Simulation summary

r2SCAN meta-GGA run on SnGa11Ag (space group C2/m, monoclinic) finished: V_zz at the Ag nucleus = -4.61 ×10²¹ V/m², η of the EFG at Ag = 0.29, V_zz at the Sn nucleus = 14.4 ×10²¹ V/m², η of the EFG at Sn = 0.58
r2SCAN meta-GGA run on BiPd2Sc5 (space group I4/mcm, tetragonal) finished: shear modulus = 22.1 GPa, Young's modulus (Y) = 60.6 GPa, Poisson ratio = 0.37, density ρ = 6.23 g/cm^3, inverse volume compressibility = 80.6 GPa, universal anisotropy factor A_U = 2.8